Calculated properties

1. BaSrZr2O6 in I-42m, (100) surface, 5.8 Å film: DFT (PBEsol) calculated lowest direct band-gap energy E_dir 3.797 eV
2. anti-CdI2-type Ti₂O: optB86b-vdW density of states within about 0.2 eV of the Fermi energy 0.367 states/eV per atom, average Fermi velocity 3.777 10⁵ m/s